the reactant complex of the gas-phase abstraction Ru(dmbd)(CO)3 + Cl → Ru(CH3C(CH2)C(CH2)CH2)(CO)3 + HCl, doublet; dmbd: 2,3-dimethylbutadiene | r2SCAN-D4//ωB97X-D3(BJ) (remark: not checked against measurements) | enthalpy at 298 K relative to the separated reactants -144.4 kJ/mol
AlH(CH$_{3}$)$_{2}$···H pre-reaction complex for gas-phase abstraction leading to Al(CH$_{3}$)$_{2}$ + H$_{2}$, doublet | ωB97M-V//ωB97X-D3(BJ) (remark: not checked against measurements) | enthalpy at 298 K relative to the separated reactants -39.3 kJ/mol
product adduct in the gas-phase ligand-exchange reaction of IrF$_{6}$ with SiH$_{2}$Cl$_{2}$ to give IrClF$_{5}$ and SiH$_{2}$ClF, quartet | PW6B95-D3(BJ)//ωB97X-D3(BJ) (remark: not checked against measurements; strong spin-orbit coupling is left out) | enthalpy at 298 K relative to the separated reactants -86.8 kJ/mol
reactant complex of the gas-phase abstraction CuI + SiH3 → Cu + SiH3I, doublet | PW6B95-D3(BJ)//ωB97X-D3(BJ) (remark: not checked against measurements) | enthalpy at 298 K relative to the separated reactants -116.1 kJ/mol
the reactant complex of the gas-phase reaction Al(CH3CH(CH3)O)(CH3)2 + Si(OH)(NH2)3 → Al(CH3CH(CH3)O)(OSi(NH2)3)(CH3) + CH4, singlet; second reactant: a molecular model of a silanol on nitride; surface modeled: silicon nitride | PW6B95-D3(BJ)//ωB97X-D3(BJ) (remark: not checked against measurements) | enthalpy at 298 K relative to the separated reactants -126.2 kJ/mol
precursor complex for gas-phase conversion of WF$_{6}$ and Si(OSiH$_{3}$)$_{3}$ into WF$_{5}$ and SiF(OSiH$_{3}$)$_{3}$, doublet; second reactant: a molecular model of an E′ centre, which is a threefold Si with an unpaired electron; surface modeled: silica | PW6B95-D3(BJ)//ωB97X-D3(BJ) (remark: not checked against measurements; strong spin-orbit coupling is left out) | enthalpy at 298 K relative to the separated reactants -22.2 kJ/mol
exit-channel complex of the gas-phase Al(CH$_{3}$)$_{3}$ + Si(OH)(OSiH$_{3}$)$_{3}$ → Al(CH$_{3}$)$_{2}$(OH) + Si(CH$_{3}$)(OSiH$_{3}$)$_{3}$ reaction, singlet; second reactant: a molecular model of a lone silanol; surface modeled: silica | PW6B95-D3(BJ)//ωB97X-D3(BJ) (remark: not checked against measurements) | enthalpy at 298 K relative to the separated reactants -130.6 kJ/mol
product complex of the gas-phase reaction HfCp2Cl2 + cyclo[NHSiH2NHSiH2] → Hf(cyclo[NSiH2NHSiH2])Cp2Cl + HCl, singlet; second reactant: a molecular model of a silazane ring of two Si; surface modeled: silicon nitride | PBE0-D3(BJ)//ωB97X-D3(BJ) (remark: not checked against measurements; a structure keeps a stray imaginary mode) | enthalpy at 298 K relative to the separated reactants 27.8 kJ/mol